First-principles data

In₂AlAsSb₂ (Imm2), biaxial ε_∥ = -4.5%, (001) plane / LDA / lowest optical phonon at the zone centre (negative if imaginary): 30.93 cm⁻¹
intermetallic PtNi₂ (I4/mmm) / SevenNet-l3i5 (machine-learned potential) / lowest optical phonon at the zone centre (negative if imaginary): 112.2 cm⁻¹
Mg₄GeBr₄ (P4̄3m) / LDA / lowest optical phonon at the zone centre (negative if imaginary): -73.23 cm⁻¹
Mg₆Zn₂CN (P4/mmm) / PET-OMat-S (machine-learned potential) / lowest optical phonon at the zone centre (negative if imaginary): 97.78 cm⁻¹
intermetallic MoTa₂ (P3̄m1), in the NbTa₂ lattice / PET-OMat-S (machine-learned potential) / lowest optical phonon at the zone centre (negative if imaginary): 113.1 cm⁻¹
BiSbSeTe₂, 2D sheet / PBEsol / lowest optical phonon at the zone centre (negative if imaginary): 41.85 cm⁻¹
intermetallic MnFe₂PtNi₈ (Pmmm) / MACE-MPA-0 (machine-learned potential) / lowest optical phonon at the zone centre (negative if imaginary): 93.14 cm⁻¹
B2 CoFe (Pm3̄m), uniaxially strained by -1% along [110] / MEAM (force field) / lowest optical phonon at the zone centre (negative if imaginary): 283.1 cm⁻¹
calcium tin zirconium sulfide (CaSnZr₂S₆) (P4/mmm) / SevenNet-l3i5 (machine-learned potential) / lowest optical phonon at the zone centre (negative if imaginary): -142.5 cm⁻¹
ordered NaCrP₀.₂₅As₀.₇₅ (Pmm2) / PET-OMat-S (machine-learned potential) / lowest optical phonon at the zone centre (negative if imaginary): 92.33 cm⁻¹
fluorite-type magnesium fluoride, uniaxially strained by -2% along [110] / PBE / lowest optical phonon at the zone centre (negative if imaginary): 199.8 cm⁻¹
intermetallic CoPt₂Fe (R3̄m) / EAM (force field) / lowest optical phonon at the zone centre (negative if imaginary): 50.91 cm⁻¹
GaRu2Al (Fm-3m) / PBEsol / lowest optical phonon at the zone centre (negative if imaginary): 173.5 cm⁻¹
ordered Mg₀.₂₅Zn₀.₇₅Se (Pmm2) / PBE / lowest optical phonon at the zone centre (negative if imaginary): 62.21 cm⁻¹ / mean electronic relative permittivity: 6.568 / long-wavelength refractive index (mean over directions): 2.563
ordered WSe₁.₅S₀.₅, 2D sheet, biaxial strain ε_∥ = -1% / PBE / lowest optical phonon at the zone centre (negative if imaginary): 100.0 cm⁻¹
lithium lead nitride (LiPbN) (P4₂/mmc) / PBE (remark: doubtful) / lowest optical phonon at the zone centre (negative if imaginary): -83.94 cm⁻¹